DFT results

Calculations on Pb4SnSe5 [R-3m, No. 166] ((0001) biaxial strain, ε = -0.5%) with PBEsol yield a volume per atom of 27.9 Å^3/atom.